DFT results

[optB88-vdW] cubic perovskite barium zirconium oxide, strained +1.5% in shear between [001] and [110]: hole effective mass (harmonic mean over directions) = 1.226 m_0, strain energy = 0.940 meV per atom, shearing stress (τ) = 1.328 GPa
[PBEsol] Y3AlO6 (space group Cm, monoclinic), -1.2% biaxial strain parallel to (001): first-shell Y bond distance (max.) = 2.463 Å, strain component in the direction normal to (001) = 0.608 %
[SevenNet-l3i5 (machine-learned potential)] In3N2As (space group Imm2), +2% biaxial strain in the (001) plane: strain energy = 3.700 meV per atom, mean biaxial stress (tension positive) = 1.481 GPa
[PBEsol] Co2SnWO7 (space group Cm, monoclinic): largest atomic spin magnetic moment = 2.480 μ_B